First-principles data

At the r2SCAN+SOC level, a substitutional Sc impurity at the Y site in Cu₂Ga₂Y [I4/mmm] (1 in 5) shows a density of states within about 0.4 eV of the Fermi level of 0.455 states/eV per atom.